1. Cu$_2$MgSiS$_4$ (I-42m), $\mathrm{H_{i}}$: r²SCAN with HSE06 band edges transition level above valence band (+1/-1) 1.28 eV, transition level below conduction band (+1/-1) 1.70 eV
2. tetragonal Mg$_2$TiO$_4$, $\mathrm{Al_{Ti}}$: r²SCAN with HSE06 band edges transition level above valence band (+1/0) 0.96 eV, transition level below conduction band (+1/0) 4.28 eV, transition level above valence band (0/-1) 1.20 eV, transition level below conduction band (0/-1) 4.03 eV